| compound | system | theory | remark | result |
|---|---|---|---|---|
| free-standing HfO₂ slab (parent phase: polar orthorhombic Pca21, orientation: (011), cation layers: 12) | polar axis ∥ c, H₂O adsorbed on both sides (3 per side per 37 Å² cell), the positive side losing 1 H⁺ per cell to the negative side | LDA on r2SCAN+rVV10 geometries | not checked against measurements | surface energy (mean of both faces, relative to the crystal and free H2O at 0 K) -0.5 J/m2; E − E_ref (ref.: bulk monoclinic P21/c with isolated H₂O at 0 K) -50.2 meV per cation; bulk energy of the parent phase with respect to monoclinic P21/c bulk 48.6 meV per cation; total adsorption energy E_ads of H₂O per cell, referenced to the clean film (negative = exothermic) -12.787 eV |
| a free-standing (011) film of 8 cation layers cut from non-polar orthorhombic (Pbcn) ZrO2 | indexed on a 5.0 × 5.6 × 5.2 Å cell, with 3 H2O taken up on each face per 38 Å² cell | one-shot HSE06 on r2SCAN+rVV10 orbitals and geometries | the same calculation in r2SCAN+rVV10 missed its lab check; the Pbcn crystal isn't quite a minimum | surface energy (mean of both faces, relative to the crystal and free H2O at 0 K) -0.1 J/m2 |